Q: What does PBE+D3(BJ) give for rhombohedral ordered Ge0.75Si0.25O2 [R-3, no. 148] (-1.6% strain applied along the [1-100] axis)?
A: The CBM effective mass is 0.22 m_e.